InMgSm (P-62m, hexagonal) / r2SCAN meta-GGA / plasmonic quality −ε1/ε2 at 633 nm 0.05 / sunlight absorbed by an opaque piece 41 % / daylight through a 10 nm film 20 % / width of hyperbolic range 0.00 eV / mean interband ε2 from 800 to 2500 nm 36
Cu2LiK3F9 (P-3m1, trigonal) / r2SCAN meta-GGA / electron density of states mass 11 m_e / effective density of conduction states at 300 K 8.6e+20 per cm³ / distance to the next conduction band of its spin 0.00 eV / hole mass 13 m_e / hole density of states mass 8.4 m_e / effective density of valence states at 300 K 6.2e+20 per cm³
magnesium metasilicate (Pna2_1, orthorhombic) / r2SCAN meta-GGA / electron density of states mass 0.44 m_e / effective density of conduction states at 300 K 7.3e+18 per cm³ / distance to the next conduction band 1.69 eV / hole mass 6.2 m_e / hole density of states mass 5.4 m_e / effective density of valence states at 300 K 3.1e+20 per cm³
Zn4AgBa2Ge3 (P-4m2, tetragonal) / r2SCAN meta-GGA / states at the Fermi level per eV per atom of its element (Ba 5d) 0.57 / states at the Fermi level per eV per atom of its element (Ag 4d) 0.026 / states at the Fermi level per eV per atom of its element (Zn 3d) 0.008 / states at the Fermi level per eV per atom of its element (Ge 4s) 0.013 / states at the Fermi level per eV per atom of its element (Ge 4p) 0.27
Al5CrHf (P4/mmm, tetragonal) / r2SCAN meta-GGA / site moments (Hf) -0.06 μB / site moments (Cr) 2.63 μB
NpTm3Tl3S8 (R-3m, rhombohedral) / r2SCAN+rVV10 shifted to the HSE06 gap / refractive index at long wavelengths 2.45 / electronic permittivity 6.02 / refractive index at 589 nm 2.62 / birefringence at long wavelengths 0.005 / birefringence at 589 nm 0.015 / onset of direct absorption at 1 per μm 2.42 eV
IrNiLa2 (P2_1/m, monoclinic) / r2SCAN meta-GGA / calculated band gap with spin-orbit coupling 0.00 eV
InSc6As2Te3 (C2/m, monoclinic) / r2SCAN meta-GGA / quadrupole coupling size (As) 5.19 MHz / highest NQR line (As) 2.98 MHz
C6H3OP (Pnma, orthorhombic) / r2SCAN+rVV10 shifted to the HSE06 gap / onset of direct absorption at 1 per μm 5.06 eV / calculated onset above band gap 0.31 eV / onset of direct absorption at 10 per μm 5.36 eV / direct absorption at 589 nm 0.00 per μm / efficiency of an ideal solar cell 0.5 μm thick by direct absorption 0.0 %
C11H17N3O3 (Pc) / r2SCAN+rVV10 shifted to the HSE06 gap / refractive index at long wavelengths 1.72 / electronic permittivity 2.96 / refractive index at 589 nm 1.76 / birefringence at long wavelengths 0.301 / birefringence at 589 nm 0.347 / Abbe number 24
CaMg2Cl6·12H2O (R-3) / r2SCAN+rVV10 / mean electron effective mass 0.46 m_e
Ni3Zn2Si (Cmmm) / r2SCAN meta-GGA / permittivity at 633 nm (ε1) -4.2 / permittivity at 633 nm (ε2) 10
Zn3Au4Ag (I4/mmm, tetragonal) / r2SCAN meta-GGA / states at Fermi level with spin-orbit coupling 0.23 per eV per atom
Ir6Ru3Ni2 (P-1, triclinic) / r2SCAN meta-GGA / electrons per atom (filled shells, Ni 3d) 8.8 / band centre from the Fermi level (filled shells, Ni 3d) -2.02 eV / electrons per atom (filled shells, Ru 4d) 7.2 / band centre from the Fermi level (filled shells, Ru 4d) -3.32 eV / electrons per atom (filled shells, Ir 5d) 7.8 / band centre from the Fermi level (filled shells, Ir 5d) -3.92 eV
Dy2FeGa8 (P4/mmm) / r2SCAN meta-GGA / electrons per atom (filled shells, Ga 4p) 2.0 / band centre from the Fermi level (filled shells, Ga 4p) -3.50 eV
Au3RhMg6 (P2_1/m, monoclinic) / r2SCAN meta-GGA / nearest neighbours (Mg–Rh) 2.66 Å / nearest neighbours (Mg–Au) 2.69 Å / nearest neighbours (Mg–Mg) 2.89 Å
Ca2AuGa5 (Cmcm) / r2SCAN meta-GGA / resistivity times mean free path along worst axis 35.4 ×10⁻¹⁶ Ω m²
MnLaN2 (P1, triclinic) / r2SCAN shifted to the HSE06 gap / calculated onset above band gap 0.15 eV / onset of direct absorption at 10 per μm 1.33 eV / direct absorption at 589 nm 31 per μm / efficiency of an ideal solar cell 0.5 μm thick by direct absorption 28.0 %
RhFe3Sc2 (P6_3/mmc, hexagonal) / r2SCAN meta-GGA / states at the Fermi level per eV per atom of its element (Sc 3d) 0.38 / states at the Fermi level per eV per atom of its element (Fe 3d) 0.50 / states at the Fermi level per eV per atom of its element (Rh 4d) 0.34
IrRhLaO6 (P-31c, trigonal) / r2SCAN meta-GGA / calculated band gap 0.39 eV
Ba3Zn2NpO9 (P-3m1), 237Np Mössbauer spectrum / r2SCAN meta-GGA / isomer shift against NpAl2 (Np) -81 mm/s
TiNi3Te4 (P-43m, cubic) / r2SCAN meta-GGA / colour CIELAB (L*) 64 / colour CIELAB (a*) 8 / colour CIELAB (b*) -11 / colour CIELAB (C*) 14
PtRh3La2Si4 (P-4m2, tetragonal) / r2SCAN meta-GGA / bulk modulus 153 GPa
CrRbS2 (R-3m, rhombohedral) / r2SCAN meta-GGA / volume 21.6 Å³/atom